DFT results

Calculations on a Hf atom (in C4H15HfN2O3Si; bonded to 3 O and N, and to 2 O of the surface) of the adsorbed product of the step Hf-O-H* + SiH(NMe2)3 → Hf-O-SiH(NMe2)2* + HNMe2 (earlier: HfCl4 binds at O-H and loses Cl as HCl, then H2O replaces the grafted group's Cl with OH, releasing HCl (three times)) on α-cristobalite SiO2(101) with 4.9 single silanols per nm² (coverage 0.61 per nm²) with r2SCAN+rVV10 (remark: the product may have lower forms) yield a min. Hf-O bond distance of 1.93 angstrom, a longest Hf-O bond distance of 2.06 angstrom, a d_Hf-N of 2.48 angstrom, a d_min(Hf_ads–O_surf) of 1.96 angstrom, a Hf-O bond length to surface (max) of 2.39 angstrom and a vertical offset Δz from the highest non-H atom of the pre-adsorption surface of 1.3 angstrom.
With rev-vdW-DF2//r2SCAN+rVV10, we obtain for the reaction MoF6 → MoF5* + F* (with one of the surface's O pulled off it and onto the Mo in the product's settled form) on amorphous HfO2 with 6.7 OH/nm² (cell footprint 1.19 nm²) (remark: not checked against measurements; one patch of a glass that a learned potential made; other bonds change too) a reaction energy with the products still adsorbed and the surface annealed, referenced to the separated reactants of -2.69 eV.
With rev-vdW-DF2, we obtain for Ir(CH2CCH2)(CO)3 adspecies on the Si-terminated (011) surface of IrSi (cell axes b < a < c) a net charge of the adsorbed species by Bader analysis of -1.67 e, an adsorption-induced work function shift Δφ for a surface area of 1.57 nm² per adsorbate of 0.13 eV and a highest harmonic vibrational frequency of the adsorbate of 3038 cm⁻¹.
With ωB97M-V//ωB97X-D3(BJ), we obtain for the gas-phase reaction NiO(OH)⁻ → Ni(OH)⁻ + O (remark: not checked against measurements; a ground state's spin is unsure) a dissociation energy at 0 K of 5.49 eV.